Computed values

Calculations on Zr2HfSi2 (space group P4/mbm, #127) with r²SCAN yield an average formation energy E_f for a vacancy set of 2.92 eV.
With r²SCAN, we obtain for Ti2Sc3Ge3 (space group Cmcm, #63) an average formation energy E_f for a vacancy set of 1.82 eV.
With r²SCAN, we obtain for LaCu2Al10 (space group Fmmm) an average formation energy E_f for a vacancy set of 0.46 eV.
With r²SCAN, we obtain for Ti2Si (space group Fddd, #70) an average formation energy E_f for a vacancy set of 3.03 eV.
Calculations on Nb2IrAl3 (space group P63/mmc) with r²SCAN yield an average formation energy E_f for a vacancy set of 2.66 eV.
With r²SCAN, we obtain for Sc2Nb3Si4 (space group Cmcm) an average formation energy E_f for a vacancy set of 1.23 eV.
Calculations on β1-Ni3Si with r²SCAN yield an average formation energy E_f for a vacancy set of 1.61 eV.
Calculations on tau4-Al3FeSi2 (space group Pbcn, #60) with r²SCAN yield an average formation energy E_f for a vacancy set of 1.27 eV.